Calculations on Sr4AlNbO8 [C2/m] with DFT (PBE) (remark: without LO-TO splitting) yield a highest zone-center phonon frequency of 740 cm-1.
With EAM (force field), we obtain for L12 AuCu₃ (uniaxial strain ε = +2% along [001]) (remark: without LO-TO splitting) a highest zone-center phonon frequency of 229 cm-1.